formula, case, method, remark, result
amorphous In-Ga-Zn oxide (In:Ga:Zn = 1:3:6), "Zn atom (bonded to 4 O; to 5 O without the defect; 3.17 Å from the defect) at interstitial H (charge -1; as a hydroxyl; nearest metals Ga at 2.4 Å, Zn at 2.5 Å, Zn at 2.6 Å, Zn at 2.7 Å and Ga at 2.9 Å)", HSE06 on r2SCAN geometries, "such values missed their lab check; a learned potential made the glass; metals trap two of the electrons, and in HSE06 such forms are almost never as stable as charge +1; includes a lasting rearrangement of the glass; the sign means little, as η is near 1", ⁶⁷Zn quadrupole coupling C_Q (eQV_zz/h) -11.1 MHz
non-crystalline InGaZnO4 formed by cooling at 3 kelvin per picosecond, "Zn atom (bonded to 5 O; 3.21 Å from the defect) at an O vacancy (charge +2; the missing O was bonded to 2 Ga and 1 Zn; nearest metals Ga at 1.9 Å, Zn at 1.9 Å, Ga at 2.0 Å, Zn at 3.2 Å and Zn at 3.3 Å)", r²SCAN, such values missed their lab check; a learned potential made the glass, ⁶⁷Zn quadrupole coupling C_Q (eQV_zz/h) 19.0 MHz; electric field gradient asymmetry parameter 0.17
amorphous In-Ga-Zn-O (In:Ga:Zn = 3:1:2), "Zn atom (bonded to 4 O at 1.90 to 2.02 Å), defect-free, quenched sample 2", HSE06 on r2SCAN geometries, "such values missed their lab check; a learned potential made the glass; the sign means little, as η is near 1", ⁶⁷Zn quadrupole coupling C_Q (eQV_zz/h) -14.9 MHz
amorphous In-Ga-Zn-O (In:Ga:Zn = 1:1:4), "Zn atom (bonded to 4 O; 3.29 Å from the defect) at interstitial H (charge +1; as a hydroxyl; nearest metals Ga at 2.5 Å, Zn at 2.5 Å, Zn at 2.6 Å, Zn at 2.7 Å and In at 2.8 Å)", HSE06 on r2SCAN geometries, such values missed their lab check; a learned potential made the glass, ⁶⁷Zn quadrupole coupling C_Q (eQV_zz/h) 19.4 MHz
amorphous InZnO_x (In/Zn = 1/3), "Zn atom (neighbours O at 1.95, 1.95 and 2.00 Å; H at 1.58 Å; nearest metal Zn at 2.83 Å; 1.58 Å from the defect) at an O vacancy holding two H (charge 0; as two H on metals; the missing O was bonded to 1 In and 3 Zn; nearest metals Zn at 1.9 Å, Zn at 2.1 Å, Zn at 2.2 Å, In at 2.3 Å and Zn at 3.0 Å)", LAK on r2SCAN geometries, "such values missed their lab check; a learned potential made the glass; the sign means little, as η is near 1", ⁶⁷Zn quadrupole coupling C_Q (eQV_zz/h) 18.9 MHz; electric field gradient asymmetry parameter 0.96
amorphous InZnO_x (In/Zn = 1/5), "Zn atom (bonded to 4 O; 3.79 Å from the defect) at an O vacancy holding one H (charge +1; as H on metal; the missing O was bonded to 1 In and 4 Zn; nearest metals Zn at 1.8 Å, Zn at 2.2 Å, In at 2.2 Å, Zn at 2.6 Å and Zn at 2.7 Å)", LAK on r2SCAN geometries, "such values missed their lab check; a learned potential made the glass; the sign means little, as η is near 1", ⁶⁷Zn quadrupole coupling C_Q (eQV_zz/h) -18.7 MHz
amorphous In-Ga-Zn-O (In:Ga:Zn = 1:1:2), "Zn atom (bonded to 3 O; to 4 O without the defect; 2.57 Å from the defect) at an O vacancy holding one H (charge -1; as H on metal; the missing O was bonded to 2 In and 2 Zn; nearest metals In at 1.7 Å, Zn at 1.9 Å, Zn at 2.0 Å, Zn at 2.6 Å and Zn at 3.3 Å)", LAK on r2SCAN geometries, "such values missed their lab check; a learned potential made the glass; it may ionize in a larger cell; metals trap two of the electrons, and in HSE06 such forms are almost never as stable as charge +1; includes a lasting rearrangement of the glass", ⁶⁷Zn quadrupole coupling C_Q (eQV_zz/h) 57.1 MHz
amorphous In-Ga-Zn-O (In:Ga:Zn = 2:1:2), "Zn atom (bonded to 5 O; to 4 O without the defect; 3.31 Å from the defect) at an O vacancy holding one H (charge -1; as H on metal; the missing O was bonded to 1 In, 1 Ga and 2 Zn; nearest metals Ga at 1.5 Å, In at 1.9 Å, Zn at 2.2 Å, In at 3.0 Å and In at 3.6 Å)", HSE06 on r2SCAN geometries, "such values missed their lab check; a learned potential made the glass; metals trap two of the electrons, and in HSE06 such forms are almost never as stable as charge +1; the sign means little, as η is near 1", ⁶⁷Zn quadrupole coupling C_Q (eQV_zz/h) -5.8 MHz
amorphous In-Ga-Zn oxide (In:Ga:Zn = 5:1:6), "Zn atom (bonded to 5 O; 3.66 Å from the defect) at an O vacancy holding two H (charge 0; as two H on metals; the missing O was bonded to 1 In, 1 Ga and 1 Zn; nearest metals Zn at 1.9 Å, Ga at 1.9 Å, In at 2.3 Å, Zn at 3.4 Å and Zn at 3.5 Å)", LAK on r2SCAN geometries, such values missed their lab check; a learned potential made the glass, ⁶⁷Zn quadrupole coupling C_Q (eQV_zz/h) -24.7 MHz
amorphous Ga-Zn oxide (Ga:Zn = 1:2), "Zn atom (bonded to 4 O; 2.50 Å from the defect) at interstitial H (charge -1; as a hydroxyl; nearest metals Ga at 2.4 Å, Zn at 2.5 Å, Zn at 2.5 Å, Zn at 2.6 Å and Zn at 3.0 Å)", r²SCAN, "such values missed their lab check; a learned potential made the glass; it may ionize in a larger cell; metals trap two of the electrons, and in HSE06 such forms are almost never as stable as charge +1", ⁶⁷Zn quadrupole coupling C_Q (eQV_zz/h) 19.8 MHz; electric field gradient asymmetry parameter 0.55
amorphous In-Ga-Zn-O (In:Ga:Zn = 1:3:2), "Zn atom (bonded to 5 O at 2.02 to 2.43 Å), defect-free, quenched sample 7", r²SCAN, such values missed their lab check; a learned potential made the glass, ⁶⁷Zn quadrupole coupling C_Q (eQV_zz/h) -15.8 MHz; electric field gradient asymmetry parameter 0.39
amorphous InZnO_x (In/Zn = 1/2), "Zn atom (bonded to 4 O; 2.47 Å from the defect) at an O vacancy holding two H (charge +2; as one H on metal and a hydroxyl; the missing O was bonded to 2 In and 2 Zn; nearest metals Zn at 2.0 Å, In at 2.1 Å, In at 2.6 Å, Zn at 3.0 Å and Zn at 3.0 Å)", HSE06 on r2SCAN geometries, such values missed their lab check; a learned potential made the glass, ⁶⁷Zn quadrupole coupling C_Q (eQV_zz/h) 34.2 MHz
amorphous In-Ga-Zn oxide (In:Ga:Zn = 3:1:1), "Zn atom (bonded to 4 O; 2.64 Å from the defect) at an O vacancy (charge 0; the missing O was bonded to 1 In and 2 Ga; nearest metals Ga at 1.6 Å, In at 1.7 Å, Ga at 2.4 Å, Zn at 2.6 Å and In at 3.4 Å)", LAK on r2SCAN geometries, such values missed their lab check; a learned potential made the glass, ⁶⁷Zn quadrupole coupling C_Q (eQV_zz/h) -15.1 MHz